Relaxed structures from a DFT study of an O vacancy near the interface of amorphous HfO2 on monolayer WS2

They can include metastable forms and reference structures, such as a clean host or a free molecule. Learned potentials proposed many of the starting structures, and made any amorphous part.

A periodic cell (H16Hf92O191S64W32), relaxed in HSE06+D3(BJ):
395
Lattice="12.6809 10.9819 0 -12.6808 10.9819 0 0 0 19.6542" pbc="T T T"
S 1.298 1.349 1.539
S -3.449 4.084 1.529
S -0.277 4.086 1.533
S -5.054 6.84 1.514
S -1.866 6.83 1.506
S 1.305 6.838 1.527
S 7.626 6.843 1.517
S -9.791 9.598 1.528
S -6.641 9.593 1.544
S -3.458 9.6 1.535
S -0.27 9.595 1.507
S 2.891 9.598 1.536
S 9.221 9.605 1.539
S -8.228 12.335 1.538
S -5.055 12.332 1.519
S -1.864 12.338 1.546
S 1.301 12.329 1.54
S 4.454 12.333 1.544
S 7.625 12.331 1.524
S -6.642 15.075 1.527
S -3.449 15.067 1.528
S -0.278 15.067 1.531
S 6.039 15.074 1.527
S -1.867 17.812 1.506
S 1.304 17.817 1.521
S -0.274 20.579 1.505
S 2.875 4.09 1.555
S 4.447 6.855 1.555
S 6.041 9.594 1.551
S 10.815 12.338 1.55
S 2.875 15.069 1.552
S 4.448 17.833 1.55
W -1.855 8.664 3.048
W -1.856 19.647 3.049
W -0.282 0.425 3.085
W -1.867 3.19 3.092
W 1.295 3.173 3.103
W -6.632 5.927 3.075
W -3.464 5.928 3.059
W -0.282 5.924 3.071
W 2.878 5.924 3.095
W 6.049 5.927 3.077
W -8.218 8.676 3.093
W -5.055 8.665 3.069
W 1.302 8.669 3.071
W 4.464 8.678 3.1
W 7.627 8.667 3.075
W -9.806 11.418 3.095
W -6.637 11.42 3.086
W -3.469 11.426 3.074
W -0.281 11.407 3.084
W 2.875 11.419 3.102
W 6.045 11.421 3.092
W 9.212 11.427 3.08
W -8.215 14.161 3.093
W -5.049 14.164 3.067
W -1.866 14.172 3.09
W 1.294 14.155 3.101
W 4.465 14.162 3.094
W 7.632 14.165 3.07
W -3.464 16.909 3.059
W -0.283 16.905 3.069
W 2.878 16.906 3.091
W 1.301 19.65 3.064
S 1.282 1.335 4.642
S -3.467 4.108 4.624
S -0.286 4.113 4.639
S -5.042 6.841 4.617
S -1.882 6.84 4.6
S 1.295 6.843 4.633
S 4.473 6.838 4.64
S 7.64 6.84 4.62
S -9.809 9.579 4.636
S -6.624 9.586 4.641
S -3.451 9.563 4.581
S -0.282 9.566 4.608
S 2.872 9.581 4.644
S 6.058 9.587 4.648
S 9.232 9.563 4.587
S -8.216 12.331 4.644
S -5.053 12.341 4.628
S -1.887 12.327 4.629
S 1.28 12.32 4.645
S 4.464 12.334 4.65
S 7.628 12.344 4.633
S 10.795 12.329 4.632
S -6.622 15.082 4.627
S -3.467 15.088 4.623
S -0.286 15.095 4.638
S 2.886 15.079 4.649
S 6.058 15.085 4.628
S -1.882 17.82 4.598
S 1.296 17.826 4.628
S 4.471 17.822 4.636
S -0.278 20.544 4.604
S 2.889 4.096 4.651
H -3.666 10.111 6.689
H 9.029 10.108 6.706
H -1.41 7.484 6.977
H -1.436 18.417 6.973
H -3.676 3.403 7.154
O -10.204 13.031 7.232
H -3.691 14.399 7.16
O -0.633 2.573 7.348
O -0.792 10.663 7.304
O 11.87 10.664 7.267
O 2.468 13.014 7.258
O -0.545 7.548 7.39
O -3.545 10.787 7.359
O 9.133 10.784 7.379
O -0.642 13.561 7.359
O -0.565 18.507 7.368
H 6.288 5.447 7.466
H 6.276 16.411 7.464
O 1.59 4.781 7.625
O -5.97 6.29 7.565
O 6.711 6.312 7.581
Hf -1.971 12.177 7.56
Hf 10.706 12.184 7.567
O 1.581 15.747 7.644
O 3.626 6.648 7.664
O 3.611 17.6 7.678
O -8.395 9.813 7.825
O -7.364 14.889 7.817
O 5.307 14.87 7.836
O 4.291 9.809 7.871
O -3.76 13.813 7.926
O 8.941 13.794 7.918
O -10.798 9.795 7.964
O 1.898 9.788 8.009
Hf 1.035 2.875 8.339
Hf 3.588 4.76 8.303
O -1.685 5.003 8.342
Hf -9.604 11.517 8.327
O -7.527 12.092 8.267
O 5.154 12.083 8.302
Hf 3.575 15.713 8.328
O -1.698 16.006 8.345
Hf 3.079 11.517 8.367
Hf 1.021 13.842 8.367
Hf -0.053 20.281 8.41
O -5.134 8.993 8.486
O 7.545 8.987 8.529
Hf -0.032 9.307 8.466
Hf 0.086 5.834 8.567
Hf -9.457 8.245 8.633
Hf 0.083 16.813 8.584
Hf 3.239 8.238 8.679
Hf -6.111 13.593 8.683
Hf 6.572 13.58 8.69
Hf -6.721 10.229 8.845
Hf 5.959 10.221 8.897
O 1.284 7.518 9.091
O 1.261 18.523 9.067
O 1.057 1.143 9.311
Hf -5.492 7.063 9.261
Hf 7.191 7.052 9.292
O -5.207 11.673 9.261
O 7.486 11.66 9.287
O 1.038 12.099 9.334
O -3.592 6.428 9.435
O -1.991 8.861 9.44
Hf -3.603 10.072 9.419
Hf 9.092 10.06 9.437
O -1.984 19.83 9.432
O -2.251 11.714 9.452
O 10.457 11.705 9.463
O -3.586 17.431 9.459
O 2.962 3.241 9.601
Hf -3.077 4.403 9.616
O -7.396 8.095 9.562
O 5.283 8.096 9.614
O 2.938 14.184 9.626
O -5.209 15.386 9.592
Hf -3.081 15.406 9.619
O 7.485 15.353 9.583
O 0.563 4.271 9.901
O 0.521 15.25 9.897
O 3.701 5.576 10.192
O 3.704 16.507 10.214
O -9.516 11.173 10.332
O -0.514 6.538 10.44
O 0.473 9.687 10.429
O 3.154 11.166 10.381
O 0.429 20.722 10.362
O -6.75 13.538 10.547
O -0.487 17.534 10.477
O -1.575 3.194 10.596
O 5.954 13.524 10.559
O -1.605 14.19 10.618
O 3.045 19.284 10.745
O 3.045 8.305 10.812
O -6.898 10.557 10.781
O 5.77 10.586 10.827
Hf -2.487 7.353 10.937
O -4.25 8.547 10.859
O 8.451 8.547 10.896
Hf -2.468 18.342 10.975
O -6.202 6.216 11.075
O 6.488 6.23 11.117
O -4.164 13.631 11.055
O 8.557 13.629 11.058
Hf 0.871 7.895 11.207
Hf -11.503 11.533 11.202
Hf 1.179 11.533 11.236
Hf 0.856 18.962 11.181
Hf -8.069 7 11.282
Hf 4.616 6.991 11.336
O -3.84 10.935 11.326
O 8.883 10.931 11.347
Hf -2.414 12.562 11.343
O -2.431 5.341 11.387
Hf 10.308 12.552 11.352
O -2.432 16.338 11.39
Hf 2.945 4.022 11.467
Hf 7.109 12.05 11.461
Hf -5.616 12.055 11.453
Hf 2.964 14.95 11.509
Hf -0.494 4.673 11.637
Hf -5.833 15.148 11.588
Hf 6.856 15.143 11.583
Hf -0.495 15.666 11.659
Hf -8.635 10.212 11.877
Hf 4.03 10.209 11.926
O 1.502 5.473 11.97
O 1.512 16.348 12.001
O 1.798 2.329 12.111
O -1.054 8.212 12.138
O -0.67 11.72 12.14
O 1.74 13.318 12.146
O -0.627 0.778 12.223
O -1.042 19.258 12.155
O 4.882 4.268 12.312
O 4.911 15.192 12.332
O -7.47 8.604 12.502
O 5.219 8.614 12.528
O -10.597 10.264 12.496
O 2.095 10.354 12.631
Hf -4.413 9.313 12.772
Hf 8.29 9.3 12.81
O -3.435 7.397 12.992
O -8.082 11.659 13.017
O -3.383 18.385 13.035
O 1.523 18.884 13.021
O -4.475 4.682 13.062
O 1.511 7.925 13.071
O 4.553 11.635 13.112
O -5.802 13.432 13.072
O 6.884 13.412 13.08
O -4.478 15.671 13.063
O 3.766 17.526 13.104
O 3.757 6.569 13.178
O -5.539 10.883 13.206
O 7.145 10.872 13.206
O -2.817 12.684 13.333
O 9.832 12.688 13.333
O -0.36 3.604 13.384
O -0.43 14.548 13.423
O -2.695 9.842 13.498
O 9.98 9.835 13.563
O -0.493 17.115 13.62
O 2.78 4.061 13.694
O -0.467 6.16 13.703
O 2.82 15.001 13.73
Hf 1.788 6.088 14.012
Hf 1.84 17.087 13.976
Hf -1.658 7.887 14.061
Hf -1.378 11.255 14.069
Hf -1.588 18.906 14.104
Hf 1.334 2.62 14.16
O -6.64 5.959 14.185
O 6.025 5.985 14.222
Hf 11.206 11.343 14.162
Hf 1.253 13.694 14.231
Hf -7.665 7.73 14.344
Hf -4.09 14.007 14.298
Hf 8.563 14.014 14.312
Hf -4.625 6.296 14.415
Hf 5.022 7.774 14.372
O -5.498 8.33 14.399
O 7.193 8.329 14.428
Hf 1.561 9.456 14.433
Hf -4.613 17.277 14.426
Hf 1.636 20.452 14.386
Hf 4.646 4.501 14.464
Hf -6.759 11.915 14.465
Hf 5.941 11.886 14.482
Hf 4.677 15.441 14.461
O -0.464 9.449 14.581
O -0.399 20.57 14.572
O -10.957 11.546 14.68
O 0.97 11.611 14.686
O -9.085 9.139 14.83
O 3.547 9.16 14.854
O -2.672 6.184 15.149
Hf -1.1 4.794 15.221
O -7.882 13.515 15.153
O 4.834 13.492 15.181
Hf -1.07 15.77 15.19
O -2.681 17.136 15.166
O 1.004 15.638 15.311
O -0.218 1.78 15.372
O 0.955 4.577 15.353
O 1.391 7.542 15.413
O 3.525 16.887 15.445
O 1.437 18.547 15.362
O -2.474 3.287 15.494
O -4.856 4.547 15.536
O 3.444 5.846 15.501
O -5.125 12.807 15.545
O -2.457 14.261 15.535
O -4.846 15.524 15.532
O 7.56 12.785 15.575
O 5.723 10.302 15.69
O -6.965 10.359 15.694
O 10.217 11.526 15.839
O -2.248 11.608 15.767
O -2.774 8.723 15.859
O 9.954 8.711 15.906
O 2.285 2.615 16.127
O 2.296 13.532 16.087
O -0.673 17.643 16.295
O -7.406 7.848 16.36
O 5.224 7.821 16.399
O -0.699 6.554 16.479
O -4.819 6.952 16.491
O 7.85 6.952 16.508
Hf -5.566 8.93 16.563
Hf 7.073 8.915 16.62
O -10.997 9.692 16.645
O 1.64 9.734 16.621
O -7.379 15.515 16.618
O 5.308 15.51 16.621
Hf -11.367 11.721 16.73
Hf -8.742 9.536 16.848
Hf 1.238 11.795 16.819
Hf 3.889 9.541 16.87
O -4.537 10.576 17.011
Hf -1.429 2.091 17.065
Hf -2.514 7.174 17.126
Hf -1.426 13.202 17.1
Hf 4.261 13.447 17.127
Hf -8.428 13.469 17.117
Hf -2.476 18.1 17.126
O -0.826 4.085 17.192
O 8.096 10.528 17.191
O -0.843 15.191 17.231
Hf 0.865 18.736 17.224
Hf 1.25 4 17.319
Hf 0.834 7.753 17.263
Hf -2.387 10.262 17.306
O -9.315 11.54 17.316
O 3.35 11.539 17.312
Hf 1.228 14.962 17.276
Hf -5.458 16.067 17.345
Hf -5.463 5.092 17.353
Hf 10.286 10.185 17.372
O 12.099 11.114 17.436
Hf 3.816 16.989 17.439
Hf 3.814 6.022 17.467
O -0.575 11.217 17.476
Hf -4.918 12.556 17.514
Hf 7.775 12.552 17.542
O 3.044 7.955 17.823
O 1.644 16.925 17.804
O 3.102 18.915 17.804
O 1.645 5.947 17.87
O -1.071 8.542 17.908
O -6.858 12.584 17.943
O 0.581 2.222 18.031
O 5.826 12.566 17.955
O 3.251 14.999 18.019
O -1.033 19.424 17.96
O 3.268 4.026 18.067
O -6.975 9.479 18.143
O -4.801 14.432 18.14
O -3.726 8.598 18.241
O 5.646 9.482 18.164
O -2.937 12.206 18.178
O 9.767 12.262 18.216
O 0.586 13.283 18.162
O 7.846 14.439 18.162
O -3.503 5.706 18.252
O 9.017 8.524 18.285
O -3.506 16.674 18.265
O -7.009 6.114 18.528
O 5.68 6.088 18.543
H -6.813 10.353 18.517
H 5.831 10.362 18.516
H -3.115 4.932 18.666
H -3.132 15.883 18.659
H -6.849 6.914 19.034
H 5.852 6.835 19.119
H 8.929 8.373 19.226
H -3.843 8.514 19.188
